DFT results

[hybrid DFT (HSE06)] Sc2Sb, slab cut parallel to the (101) plane, thickness of about 7 Å, with substitution of the outermost Sc by Lu: density of states within about 0.2 eV of the Fermi energy = 0.946 states/eV per atom